DFT results

We ran r2SCAN meta-GGA on the (210) surface of Ba6Sn2NH [Fm-3m] and found that its vacuum work function is 2.3 eV.
When ScMg₁₁ [P-62m] (spin polarisation off) is calculated with r2SCAN meta-GGA, the mass per unit volume is 1.90 g/cm3, the cohesive energy (E_coh) is 1.90 eV/atom and the DOS at EF is 0.471 per eV per atom.
We ran r²SCAN+rVV10 on In₄SbP₃ [P-4m2] and found that its K0 is 63 GPa.
We ran HSE06 hybrid DFT on moissanite-6H (SiC) and found that its static dielectric constant is 10. Experiment gives it a static permittivity of 10.2 (α, 6H).
When ScAl2B6 [P6/mmm] is calculated with r2SCAN meta-GGA, the heat of formation is -0.3 eV/atom.
When IrSbTe(201) surface [P2₁3] is calculated with r2SCAN meta-GGA, the surface energy per unit area is 1.3 J/m².
We ran DFT (PBEsol) on W₃Ge₂ [I4/mmm] and found that its heat of formation is 0.0 eV/atom.
When Au₆Sn₇Si₃P₁₂ [C2] is calculated with Boltzmann equation in r²SCAN+rVV10, the r2SCAN BTE coherent share of κ_lat at 300 K is 50.68 %, the ratio of maximum to minimum directional lattice thermal conductivity at 300 K from the Boltzmann transport equation with the r2SCAN functional is 1.12, the smallest principal value of the lattice thermal conductivity tensor at 300 K from the Boltzmann transport equation with r²SCAN is 0.34 W/mK, the mean phonon Γ/ω at 300 K (r2SCAN BTE) is 6.10 % and the lattice thermal conductivity (κxx + κyy + κzz)/3 at 300 K (r2SCAN, BTE) is 0.36 W/mK.
When PdAsSe [Pbcn] (temperature: 600, bands: hse06, carriers: electrons, doping: 19) is calculated with AMSET without the carriers' screening of phonons (r²SCAN's bands fitted to HSE06's, with spin-orbit coupling), the inverse electron lifetime due to polar phonons in the impurity-free crystal at 600 K is 25.0 per ps and the S (AMSET, ne = 10¹⁹ cm⁻³, T = 600 K) is -426 μV K⁻¹.
When SrCr₂VO₆ [Cmc2₁] is calculated with r²SCAN+U, the calculated Eg is 1.4 eV.
When SrNbO₃(101) surface [Imma] is calculated with r2SCAN meta-GGA, the surface energy per unit area is 1.3 J/m².
When BaSn₅S₆ [Pmn2₁] (temperature: 300) is calculated with Boltzmann equation in PET-MAD, on a structure that the potential relaxed and DFT didn't, the mean ratio of phonon linewidth to phonon frequency at 300 K from the Boltzmann equation with MLIP force constants is 19.77 %.
We ran HSE06 hybrid DFT on Cu2ZnSiTe4 [I-4] and found that its heat of formation is -0.3 eV/atom.
We ran r²SCAN+rVV10 on Na₂PdH₄ [Cmce] and found that its heat of formation is -0.3 eV/atom.
We ran r²SCAN+rVV10 on Ta2NiSe6 [P-3m1] and found that its K0 is 43 GPa.
When B2AsP [P-4m2] is calculated with G0W0 with spin-orbit coupling, the calculated Eg is 2.0 eV.